Compound	Case	Functional	Remark	ΔE_barrier for the DW to pass the defect, overall, easier direction [eV]	Overall DW propagation barrier across the defect site (harder direction) [eV]
(Sc_Al, V_N) defect pair at the 180° domain wall parallel to (11-20) in hexagonal wurtzite AlN	the armchair inversion boundary, charge +1, defect at (0.333, 0.667, 0) and (-0.333, 0.333, 0) of the non-polar parent's cell, one defect per 107 Å² of wall, wall moving held flat	PBEsol on r²SCAN+rVV10 geometries	not checked against measurements; uncorrected for its images' field, which can attract the wall	2.170	2.208